First-principles data

## KBi2FeO6 [P21]
a learned potential, on a structure that the potential relaxed and DFT didn't results
volume after relaxation with a machine-learning interatomic potential instead of DFT: 13.09 Å³ per atom
MLIP formation energy (MLIP-relaxed structure, no DFT relaxation): -1.326 eV atom⁻¹
MLP-predicted formation energy with respect to competing phases for a structure relaxed by the MLP only, without DFT: 39 meV per atom

## NaPF6 [P63/m]
r2SCAN results
E_form: -2.95 eV atom⁻¹

## AgCuMnO4 [P2/m], element: Li
r²SCAN+U results
mean binding energy of lithium atoms occupying interstitial voids: 2.65 eV atom⁻¹
average lithium insertion voltage: 2.65 V
volumetric swelling on lithium uptake: -6.2 %
number of Li atoms inserted per formula unit: 1
energy above competing phases after full Li insertion: 169 meV per atom

## RbNdTe2 [R-3m]
r²SCAN+rVV10 results
remark: 4f moments left out
net magnetization: 0.00 μB/atom

## Rb2Y2SnSe5 [P21/m]
r²SCAN+rVV10 results
volumetric mass density: 4.38 g/cc
formation energy ΔE_cp relative to the most competing phases: 46 meV per atom
atomisation energy per atom: 4.42 eV atom⁻¹

## BeFeF4 [I-4]
PBE+U results
remark: without LO-TO splitting
highest phonon wavenumber at q = 0 (without LO–TO splitting): 746 cm-1

## CoTaO4 [I41md]
r²SCAN+U results
volumetric mass density: 7.70 g/cc

## W2N3 [R-3m], spin polarization neglected
r2SCAN results
E_form: -0.11 eV atom⁻¹